Computed values

Compound & Symmetry & Method & Result \\
\hline
Ac4Ir2Se & R-3m & r2SCAN+rVV10 & nearest neighbours (Ac–Ir) 2.93 Å; nearest neighbours (Ac–Se) 3.27 Å \\
Yb$_{4}$Ni$_{6}$Al$_{23}$ & C2/m, No. 12 & r2SCAN meta-GGA & states at the Fermi level per eV per atom of its element (Yb 5d) 0.34; states at the Fermi level per eV per atom of its element (Yb 4f) 0.83; states at the Fermi level per eV per atom of its element (Ni 3d) 0.15; states at the Fermi level per eV per atom of its element (Al 3p) 0.15 \\
TlMgPS$_{4}$ & P2$_{1}$/m, No. 11 & r2SCAN meta-GGA & mean Bader basin volume (Tl) 30.9 Å³; mean Bader basin volume (Mg) 6.3 Å³; mean Bader basin volume (P) 9.6 Å³; mean Bader basin volume (S) 29.2 Å³ \\
BaTb$_{2}$NiO$_{5}$ & Immm, No. 71 & r2SCAN+U & electron mass (along c) 0.56 m_e; electron mass (along b) 0.95 m_e; electron mass (along a) 1.0 m_e \\
CsCdGaBr4 & P21/m & r2SCAN+rVV10 & distance to the next valence band 0.00 eV \\
ZrCoSi & Pnma, No. 62 & r2SCAN meta-GGA & site moments (Co) 0.84 μB \\
CsCr$_{3}$F$_{9}$ & P6/mmm, No. 191 & r2SCAN+U & nearest neighbours (Cr–F) 1.95 Å; nearest neighbours (Cs–F) 3.29 Å \\
CaLaCuTe$_{2}$Se & Cmcm, No. 63 & r2SCAN+rVV10 & quadrupole coupling size (La) 13.0 MHz; highest NQR line (La) 2.78 MHz; field gradient Vzz (Cu) -0.73 ×10²¹ V/m²; field gradient's asymmetry (Cu) 0.44; quadrupole coupling size (Cu) 3.90 MHz; highest NQR line (Cu) 2.01 MHz \\
Ag$_{2}$SiTeS$_{4}$ & P1, No. 1 & HSE06 hybrid DFT & calculated band gap 1.88 eV \\
CoPdSe4 & P2/m & r2SCAN+rVV10 & states at the Fermi level per eV per atom of its element (Co 3d) 0.34; states at the Fermi level per eV per atom of its element (Pd 4d) 0.13; states at the Fermi level per eV per atom of its element (Se 4p) 0.26 \\
NaBiCu2F8 & I422 & r2SCAN meta-GGA & mean electron mass 26.00 electron masses \\
MnFe$_{3}$P$_{4}$ & Pm, No. 6 & r2SCAN meta-GGA & mean Bader charge (Mn) 0.70 e; mean Bader charge (Fe) 0.41 e; mean Bader charge (P) -0.48 e \\